Computed values

In experiments on SnO (P4/nmm), the electron affinity is 3.8 eV (printed film about 4 nm thick, UPS). A sheet of tetragonal SnO (1-layer) was studied in LDA, where its CBM depth below vacuum equals 2.70 eV. A neutral Ge-on-Si antisite (site 1 of 2) in tetragonal GeSi<sub>5</sub>N<sub>8</sub> [I-4, tetragonal] (vs. pure elements, 28 atoms/cell) was studied in SevenNet-0 (machine-learned potential), where its formation enthalpy equals 2.20 eV. Within r2SCAN, the (110) surface plane of cubic Li<sub>2</sub>IrGa [F-43m, cubic] (10.5 Å thick layer) (remark: doubtful: it includes the strain energy of another functional's geometry) is found to have a specific surface energy of 1.15 J/m2. rhombohedral MnTiI<sub>6</sub> [R3, rhombohedral] was studied in rev-vdW-DF2 (remark: doubtful: the gap is so narrow that the bands may be inverted), where its orientationally averaged effective hole mass (harmonic average) equals 0.999 m0.